First-principles data

| Compound | Symmetry | Case | Functional | Calculated band gap [eV] | experiment |
|---|---|---|---|---|---|
| HgZn2Se3 | Imm2 | (100) surface, 6.1 Å film | HSE06@PBE | 2.34 | - |
| theta-alumina (110) | C2/m | 8.6 Å film | PBE | 3.18 | bulk Al2O3 (θ, C2/m): band gap 7.4 eV |